Formula  Symmetry  Theory  Calculated E_g^dir [eV]
Sr11P6O2  C2  DFT-HSE06  1.75